Computed values

Q: What does r2SCAN+rVV10 with HSE06 band edges give for the cubic BaZrO3(110)/cubic CdS(110) interface?
A: The VBO (BaZrO3 − CdS) is -1.24 eV and the CBO (BaZrO3 − CdS) is 1.33 eV.

Q: What does r2SCAN+rVV10 with HSE06 band edges give for I41/a BaWO4(001) on Fd-3m ZnAl2O4(100)?
A: The VBO (BaWO4 − ZnAl2O4) is -0.680 eV and the CBO (BaWO4 − ZnAl2O4) is -0.503 eV.

Q: What does r2SCAN+rVV10 with HSE06 band edges give for I-42d ZnSnP2(101) on P63/mmc AgCoO2(10-10)?
A: The VBO (ZnSnP2 − AgCoO2) is 1.07 eV and the CBO (ZnSnP2 − AgCoO2) is -0.00886 eV.

Q: What does r2SCAN+rVV10 with HSE06 band edges give for Fm-3m BaS(100) on P3121 GeO2(01-11), fit 2?
A: The VBO (BaS − GeO2) is 2.29 eV and the CBO (BaS − GeO2) is -0.0787 eV.